## TiGe (#62)
DFT-r2SCAN results
modulus of rigidity: 78 GPa
tensile modulus: 198 GPa